crystal & symmetry & case & functional & remark & result \\
\hline
monoclinic Ag₈InGa₂ & Cm, #8 & - & DFT-PBEsol & - & atomic volume 17 Å³/atom \\
hexagonal ordered LaAs₀.₅Sb₀.₅ & P6₃/mmc, #194 & (112̄0) facet, 11.0 Å thin film & HISS & doubtful: this k-mesh is coarse for a metal & ionisation energy 3.7 eV \\
monoclinic ScTaO₄ & P2₁, #4 & (001) facet, 10.3 Å thin film & DFT-PBEsol & - & ionisation energy 4.6 eV \\
orthorhombic La₂GeS₅ & Pbam, #55 & (100) facet, 3.9 Å thin film & hybrid DFT (HSE06) & - & ionisation energy 6.5 eV \\
rhombohedral Ca₃Y₃AgS₈ & R3̄m, #166 & neutral calcium vacancy defect, periodic cell with 30 atoms & hybrid DFT (HSE06) & - & average displacement of first-nearest-neighbor atoms away from the defect site 0.077 Å; maximum host-atom displacement Δr_max 0.307 Å \\
hexagonal La₂Cu₂GeSn & P6̄m2, #187 & neutral tin-on-germanium antisite, 24-atom supercell, referenced to the pure elements & PET-OMAD-S (machine-learned potential) & - & E_form 0.2 eV \\
cubic CaAgRhH₆ & F4̄3m, #216 & iridium incorporated on the rhodium sublattice, site fraction 1/4 & hybrid DFT (HSE06) & - & computed width of the largest electronic gap close to EF 3.341 eV; computed E_gap (HOMO-LUMO) 3.341 eV \\
triclinic CoRh₃As₄P₄ & P1, #1 & - & DFT-PBEsol & - & onset energy of strong light absorption (abs. coeff. 10/μm) 1.027 eV; reflectance (589 nm) 50.18 %; real part of the complex refractive index at 589 nm 5.175; optical extinction coefficient at a wavelength of 589 nm 1.849; real part of the complex refractive index at 193 nm 1.459; optical extinction coefficient at a wavelength of 193 nm 2.457 \\
tetragonal ZrNb₅Mo₁₀ & I4̄2m, #121 & dopants on nearby sites & hybrid DFT (HSE06) & doubtful: it includes the strain energy of another functional's geometry & energy change ΔE on forming the pair from isolated defects 0.019 eV \\
hexagonal Hf₄C₂SiGe & P6̄m2, #187 & (112̄0) facet, 4.9 Å thin film & DFT (r2SCAN) & - & average nearest-neighbour interatomic distance 2.262 Å; slab thickness between the outermost nuclei 3.253 Å; minimum interatomic distance 2.112 Å \\
trigonal Mg₂MnI₆ & P3̄1m, #162 & 2D form, 2 ML & SCAN+rVV10 & - & magnetization M 0.6 μ_B/atom \\
inverse perovskite Sr₃GeO & Pnma, #62 & (001) facet, 3.5 Å thin film & PBEsol+D3 & - & ionisation energy 1.4 eV \\
tetragonal Pd₃Se & I4̄, #82 & - & PET-OMAD-S (machine-learned potential) & - & bulk elastic modulus 152 GPa \\
Hf6ZrCN6 & Cm & O substituting for N (site 2 of 6), 1 in 18 & DFT (r2SCAN) & - & a-axis length 5.578 Å; length of lattice vector b 3.222 Å; c lattice constant 18.49 Å; avg. dopant–NN distance (6 neighbors) 2.362 Å; change in average atomic volume 0.153 % \\
tetragonal BeHg₄Se₅ & I4̄, #82 & phosphorus incorporated on the selenium sublattice (next to 4 Hg), dopant: P, 20% & DFT-PBEsol & - & computed E_gap (HOMO-LUMO) 0.000 eV \\
hexagonal MoNi₃ & P6₃/mmc, #194 & (101̄0) facet, 4.3 Å thin film & hybrid DFT (HSE06) & - & computed band gap 0.0 eV \\